r2SCAN shifted to the HSE06 gap+SOC run on BiCaKCl6 [P-31c] finished: refractive index at long wavelengths = 1.82, electronic permittivity = 3.30, refractive index at 589 nm = 1.88, birefringence at long wavelengths = 0.033, birefringence at 589 nm = 0.038, Abbe number = 17
r2SCAN+rVV10 shifted to the HSE06 gap run on AlAuTe2 [I-42m] finished: refractive index at long wavelengths = 2.87, electronic permittivity = 8.22, refractive index at 589 nm = 3.25, birefringence at long wavelengths = 0.153, birefringence at 589 nm = 0.156, onset of direct absorption at 1 per μm = 2.49 eV
r2SCAN+rVV10 run on N3S4O2F [P21/c] finished: electrons per atom (filled shells, N 2p) = 3.6, band centre from the valence band top (filled shells, N 2p) = -3.63 eV, electrons per atom (filled shells, S 3p) = 2.6, band centre from the valence band top (filled shells, S 3p) = -4.70 eV, electrons per atom (filled shells, O 2p) = 4.8, band centre from the valence band top (filled shells, O 2p) = -3.73 eV
DFT (r2SCAN) run on BaAgIn2Pb [I4mm] finished: colour CIELAB (L*) = 81, colour CIELAB (a*) = 1, colour CIELAB (b*) = -3, colour CIELAB (C*) = 4
r2SCAN+U run on PuNiRbBr6 [P-31c] finished: band centre from the valence band top (filled shells, Pu 5f) = -0.60 eV, electrons per atom (filled shells, Br 4p) = 5.4, band centre from the valence band top (filled shells, Br 4p) = -2.07 eV
DFT (r2SCAN) run on ReMg4N5 [I4] finished: volume = 10.2 Å³ per atom
hybrid DFT (HSE06) run on V2NdRb3O8 [P-3m1] (remark: 4f levels left out) finished: calculated least direct gap = 5.06 eV
DFT (r2SCAN) run on La4Co2Cd3 [P2/m] finished: nearest neighbours (Co–Co) = 2.36 Å, nearest neighbours (La–Co) = 2.87 Å, nearest neighbours (Cd–Cd) = 3.06 Å, nearest neighbours (Co–Cd) = 3.12 Å